Calculated properties

According to DFT (LDA), Sc4AsP3 (space group Pm-3m) has a volume of 18 Å³ per atom.
According to PET-OMAD-S (machine-learned potential), monoclinic ordered Mg₀.₇₅Zn₀.₂₅Se (space group Cm, monoclinic) has a volume of 25 Å³ per atom.